Computed values

1. adsorbed CHCCHCC on CoAl(110) (mixed Al/Co termination, Al precoverage 14.3 nm⁻²), 0.91 nm² cell: rev-vdW-DF2 (remark: this method missed its lab check on clean surfaces; the surface itself rearranges) formation energy relative to CH4(g) and H2(g) 7.29 eV, weakening of adsorption relative to the clean surface (positive if weaker) 1.33 eV
2. bilayer of ZrSSe (Se-Zr-S from the bottom) on ZrSSe (S-Zr-Se from the bottom) in AbC BcA stacking, sites lettered from the bottom, anions in capitals: rev-vdW-DF2 with spin-orbit coupling (remark: not checked against measurements) calculated band gap 0.42 eV
3. reaction Al(N(CH3)2)3* → Al(N(CH3)2)2* + N(CH3)2* on Al/Ni-terminated NiAl(110) precovered with 1.2 iPr-amd per nm², 1.64 nm² cell, iPr-amd: N,N'-diisopropylacetamidinate: rev-vdW-DF2 (remark: this method missed its lab check on clean surfaces' barriers; any barrier to entering the layer is left out) Ea,app (from the gas-phase reactant) -0.83 eV
4. bare monoclinic WO3(001), etch step SOCl2(g) → 2 Cl (each on 1 W) + SO (on 1 O) (SOCl2 breaking its S-Cl bond), 1.08 nm² cell: transition-state theory on HSE06-D3(BJ)//r2SCAN+rVV10 (remark: not checked against measurements) log10 of the reaction rate per free site (s⁻¹) from the gas at 1 Torr and 25 °C -5.3, log10 of the reaction rate per free site (s⁻¹) from the gas at 1 Torr and 250 °C -3.0, log10 of the reaction rate per free site (s⁻¹) from the gas at 1 Torr and 600 °C -1.6, log10 of the kinetic constant in s⁻¹ for the adsorbed molecule passing over the barrier at 25 °C -3.7, log10 of the kinetic constant in s⁻¹ for the adsorbed molecule passing over the barrier at 250 °C 3.0, log10 of the kinetic constant in s⁻¹ for the adsorbed molecule passing over the barrier at 600 °C 6.5
5. Ge interstitial in a-Zr41Si11N48, relaxed from the largest voids, mean over sites: RPBE on r2SCAN geometries (remark: not checked against measurements; a learned potential made the glass; an estimate, as the glass settled further at some sites) incorporation energy with respect to bulk Ge 0.43 eV
6. bare GaN(11-20) surface, reaction Mg(C5H5)2(g) → MgC5H5* + C5H5* (dissociative adsorption; MgC5H5 goes to the Ga atom and C5H5 to the N atom) at two top atoms that face each other across a trough (bare Ga and bare N), 1.14 nm² cell: r2SCAN+rVV10 (remark: one fragment hasn't reached its own site) Mg-Ga distance in the product between the atoms that were meant to bond 2.99 Å, C–N distance for the bond formed in the reaction, in the product 1.51 Å
7. luzonite Ga3AlAs4 (P-43m), tantalum at the gallium position, an ordered alloy, with the pure elements as reservoirs: rev-vdW-DF2 with HSE06 band edges (remark: not checked against measurements) defect formation energy E^f for a mid-gap Fermi level 2.67 eV, stable charge state q at midgap EF 1 e
8. amorphous In-Ga-Zn-O (In:Ga:Zn = 3:1:1), O atom (bonded to 3 In and 1 Ga; 2.69 Å from the defect) at an O vacancy with one H 2.2 Å away (charge -1; as H on metal; the missing O was bonded to 4 In; the metals nearest to the vacant site are In at 1.8 Å, In at 2.0 Å, In at 2.4 Å, In at 2.6 Å and In at 3.7 Å): HSE06 on r2SCAN geometries (remark: such values missed their lab check; a learned potential made the glass; it may ionize in a larger cell; metals trap two of the electrons, and in HSE06 such forms are almost never as stable as charge +1) electric quadrupole coupling constant C_Q of the O-17 nucleus -3.51 MHz
9. (2×1)-reconstructed Si(100) surface with each dimer capped by one OH and one H and all OH on the same side of the row, band of the N-C stretch of CH3 bonded to N (mixed with the N-C stretch of CH2 bonded to C and N; C-C stretch of CH3 bonded to C; the higher in wavenumber of 2 such; one mode per cell) at the reacting site after the step O-H* + Hf(NEtMe)4 → O-Hf(NEtMe)3* + HNEtMe, 1.2 nm² cell: r2SCAN+rVV10 (remark: not checked against measurements; the product may have lower forms) IR intensity per cell from the dynamic dipole normal to the surface 19 km/mol
10. Si0.5Ge0.5(100), with OH on each dimer's Si and H on its Ge, on alternate sides of the row, band of the bend of GeH bonded to three Si (2 modes per cell) at the reacting site after the step O-H* + HfCl4 → O-HfCl3* + HCl, 1.2 nm² cell: PBEsol (remark: not checked against measurements; one random arrangement of the alloy; the product may have lower forms; rough, from few k-points) infrared intensity per cell, sum of the two in-plane polarizations 680 km/mol
11. zinc-blende GaAs (F-43m), Rh on Ga's site, charge +2, atom: Rh with 4 As at 2.37 to 2.38 Å, part of the defect: r²SCAN ground-state Bader charge of Rh -0.11 e
12. polar orthorhombic (Pca21) Hf0.5Zr0.5O2 with Sn on 6.25% of the cation sites, (111) film at -2% biaxial strain, one quasi-random Hf15Zr15Sn2O64 cell, uniform polarization reversal through the tetragonal structure: r²SCAN (remark: the same calculation in r2SCAN+rVV10 missed its lab check; real films switch at far lower fields) forward-switching intrinsic Ec, from the steepest gradient of the energy–polarization path 10.2 MV/cm, intrinsic switching field from the maximum slope of the energy path, backward 9.8 MV/cm
13. amorphous Ga-Zn oxide (Ga:Zn = 2:1), O atom (bonded to 2 Ga and 1 Zn; 2.65 Å from the defect) at interstitial H (charge +1; as a hydroxyl; nearest metals Ga at 2.4 Å, Zn at 2.5 Å, Ga at 2.6 Å, Ga at 3.0 Å and Ga at 3.1 Å): LAK on r2SCAN geometries (remark: such values missed their lab check; a learned potential made the glass) electric quadrupole coupling constant C_Q of the O-17 nucleus 5.60 MHz
14. cleavage of SiH2I2* into SiH2I* and I* on CsCl-structured RuSi(110) with Ru/Si termination and 7.2 preadsorbed Cl per nm², 0.97 nm² cell: harmonic transition-state theory on RPBE//rev-vdW-DF2 (remark: the layer rearranges into a higher form than its reference, and a lower one may exist; the surface itself rearranges; only an estimate, as no saddle converged) log10 of the site-normalized backward rate constant in s⁻¹ at unit coverages, 300 °C 5.1
15. Pb adatom on a free-standing 1T-HfSe2 monolayer with a nearest-neighbour Se divacancy across the layer, one vacancy in the top and one in the bottom face: rev-vdW-DF2 on r2SCAN+rVV10 geometries (remark: the same calculation in r2SCAN+rVV10 missed its lab check; may not be converged; the empty opening is metastable) ETS (through-sheet penetration, free atom = 0) -2.31 eV, energy of the penetration transition state referenced to the adatom on the pristine sheet -0.13 eV
16. amorphous In-Ga-Zn-O (In:Ga:Zn = 1:1:2), O atom (bonded to 1 In and 2 Zn; 3.04 Å from the defect) at an O vacancy holding two H (charge 0; as two H on metals; the missing O was bonded to 1 In, 1 Ga and 2 Zn; nearest metals In at 2.1 Å, Zn at 2.1 Å, Zn at 2.1 Å, Ga at 2.5 Å and Zn at 3.4 Å): r²SCAN (remark: such values missed their lab check; a learned potential made the glass) electric quadrupole coupling constant C_Q of the O-17 nucleus 4.16 MHz, η (EFG) 0.54